First-principles data

antiperovskite SnSr$_3$O, +1.2% (001) biaxial strain; MACE-MPA-0 (machine-learned potential); strain-induced change in total energy: 2.332 meV atom⁻¹; mean biaxial stress (tension positive): 1.106 GPa
Al$_2$In$_3$P$_4$Sb in Imm2, orthorhombic, +1.6% uniaxial strain parallel to [100]; r2SCAN; strain-induced change in total energy: 1.944 meV atom⁻¹; uniaxial stress σ (positive in tension): 1.540 GPa
Bi2Sb2SSeTe4 in Cm, uniaxially strained by -2% along [001]; optPBE-vdW; strain-induced change in total energy: 2.032 meV atom⁻¹; uniaxial stress σ (positive in tension): -0.982 GPa
Si$_3$Ge$_7$ in R3m, rhombohedral, (0001) biaxial strain, ε$_∥$ = +2%, ε$_⊥$ = 0; r2SCAN+SOC; strain-induced change in total energy: 10.76 meV atom⁻¹; mean biaxial stress (tension positive): 3.747 GPa
InCu$_2$Ta in Fm-3m, cubic, (110) biaxial strain, ε$_∥$ = +3%, ε$_⊥$ = 0; PET-OMat-S (machine-learned potential); strain-induced change in total energy: 24.82 meV atom⁻¹; mean biaxial stress (tension positive): 7.821 GPa
Mg$_2$BaO$_3$ in Immm, orthorhombic, +1.6% (100) biaxial strain; SG4; strain-induced change in total energy: 3.508 meV atom⁻¹; mean biaxial stress (tension positive): 2.868 GPa
rock-salt MgSe in Fm-3m, -2.25% uniaxial strain along [111]; SCAN+rVV10; strain-induced change in total energy: 3.910 meV atom⁻¹; uniaxial stress σ (positive in tension): -2.684 GPa
AlIn$_4$N$_5$ in R3m, rhombohedral, -4.5% uniaxial strain parallel to [1-100]; GFN1-xTB (tight binding); strain-induced change in total energy: 9.429 meV atom⁻¹; uniaxial stress σ (positive in tension): -4.002 GPa